Q: What does PBEsol give for ScBiAl2O6 (P4_2/mcm) (remark: doubtful)?
A: The conduction-band effective mass is 1.33 mₑ.